Compound & Symmetry & Case & Functional & Surface energy [J/m²] \\
\hline
(110)-oriented AgNiCuAl surface & P4mm, No. 99 & film thickness 8.2 Å & PET-OMat-S (machine-learned potential) & 1.29 \\